Computed values

Calculations on the B_C defect in Hf₃CSb (Cmcm) (1 out of 6) with r²SCAN yield a DOS within ~0.4 eV of E_F of 0.399 states/eV per atom.

Calculations on the SnGe₃Se₃Te(112̄0) surface (R3m) (8.1 Å thin film) with HSE yield a surface energy of 0.19 J m⁻².

Calculations on VRu₂Zn (P4/mmm) with vdW-DF3-opt1 (remark: doubtful: it includes the strain energy of another functional's geometry) yield an E_f of -0.23 eV per atom.

Calculations on the Au₂AgZn(110) surface (P4/mmm) (10.4 Å thin film) with WC (remark: doubtful) yield an electron work function of 4.56 eV.

Calculations on the Hf₄Sb₂AsP(112̄0) surface (P3̄m1) (9.5 Å thin film) with HISS yield a calculated E_gap of 0.00 eV.

Calculations on the V_S[0] defect (site 1 of 3) in a sheet of Bi₅SbS₃Te₆ (supercell size: 30 atoms) with r²SCAN yield an out-of-plane distance between the outermost atoms of 7.727 Å, a mean radial displacement of the defect's first coordination shell (positive outward) of -0.107 Å and a maximum host-atom displacement of 0.493 Å.

Calculations on the (11-20) surface of KHS (R3m) (9.8 Å film) with GGA-PBEsol (remark: doubtful: this method may have relaxed the cell to another structure than the given one) yield a surface energy of 0.22 J m⁻².

With vdW-DF-C09, we obtain for the (110) surface of CsCl-type CsH (Pm-3m) (15.8 Å film) (remark: doubtful) a calculated minimum direct band gap of 2.746 eV. Measurements on CsH (Fm-3m) find a band gap of 4.4 eV (at zero pressure).

Calculations on the Hf₃Cu₄Si₂(101̄0) surface (P6̄2m) (16.2 Å thin film) with HSE yield an electron work function of 3.41 eV.

With r²SCAN, we obtain for the Ir_La[0] defect in LaIrCoP₂ (I4̄m2) (25-atom host supercell, chemical potentials taken from the elemental phases) a formation energy E_f of 4.09 eV.

With rMS-RPBEl, we obtain for the Ag_Ir defect in Ir₄Cu (I4/m) (6.25% Ag-doped) a DOS within ~0.4 eV of E_F of 0.910 states/eV per atom.

Calculations on the (101) surface of CaIr2Zn4 (I4/mmm) (4.1 Å film) with HSEsol yield a DOS within ~0.2 eV of E_F of 0.325 states/eV per atom.

With GGA-PBEsol, we obtain for the (11-20) surface of V2CoNi2Si4 (P3m1) (5.6 Å film) a surface energy of 1.89 J m⁻².

Calculations on the Ca₂RuZn₆(0001) surface (P3̄m1) (11.6 Å thin film) with PET-OMAD-S (machine-learned potential) yield a surface energy of 0.85 J m⁻².

With RS-DDH, we obtain for AgGeAsO₅ (C2/c) a calculated maximum gap around the Fermi energy of 3.050 eV and a calculated gap between the highest occupied and lowest unoccupied levels of 3.050 eV.

With HSE, we obtain for Ba₃TaN₃ (Cmcm) a crystallographic density D_x of 6.495 g cm⁻³, a mean NN distance of 2.306 Å, a cell parameter a of 9.419 Å, a lattice constant b of 11.64 Å, a unit cell dimension c of 5.920 Å and a mean Ba–neighbor distance (4 nearest neighbors) of 2.896 Å.